Calculated properties

Within vdW-DF3-opt2, a neutral native N interstitial in rhombohedral Hf2InN [R3m, no. 160] (28-atom cell) is found to have a density of states within about 0.4 eV of the Fermi energy of 0.396 states/eV per atom.
A (110) film of HfAl (about 12 Å thick) was studied in PBEsol, where its cell length a equals 4.275 angstrom, its length of lattice vector b equals 5.633 angstrom, its average nearest-neighbor distance ⟨dNN⟩ equals 2.719 angstrom and its height difference Δz between the highest and lowest atoms equals 10.77 angstrom.
Within r2SCAN+rVV10, an As atom occupying a S lattice site (next to 1 Mn and 2 Nb) in a sheet of NbMn2S6 (1 in 18) (remark: doubtful) is found to have a net spin magnetisation per cell of 16.5 μB.
A Pt atom occupying a Ca lattice site in orthorhombic CaTi2O4 [Cmcm, no. 63] (1 in 6) was studied in PBEsol, where its energy of substitution equals 5.48 eV.
A (001) film of Fe3Pt2 (about 9 Å thick ({100} on the underlying cubic axes)) was studied in MVS, where its electron work function equals 4.55 eV.
The (110) surface of MgPd2Cu [Fm-3m] (4.3 Å film) was studied in LDA, where its density of states within about 0.2 eV of the Fermi energy equals 0.296 states/eV per atom.
The (100) face of tetragonal Cs2RhF4Cl2 [I4/mmm, no. 139] (10.4 Å film) was studied in HSE06, where its VBM depth below vacuum equals 7.51 eV.
cubic Sr4ScTi3O12 [Im-3m, no. 229] was studied in r2SCAN, where its density of states within about 0.4 eV of the Fermi energy equals 0.353 states/eV per atom.